Computed values

r²SCAN+rVV10 predicts that a face-centered cubic Pb(110)/orthorhombic Ca2SiO4(100) junction (remark: this method failed a lab check: work of separation) has an interfacial work of separation of 0.756 J/m².

r²SCAN+rVV10 gives a CaF2-type NiSi2(111)/orthorhombic Cu2SnTe3(101) junction an interfacial work of separation of 1.20 J/m², a shortest nearest-neighbour distance across the interface of 2.41 Å and a contact potential difference Φ(NiSi2) − Φ(Cu2SnTe3) of 0.103 eV.